Simulation summary

compound; symmetry; theory; ΔHf [eV atom⁻¹]
Ti3TaCN; Imm2; PBEsol; -1.00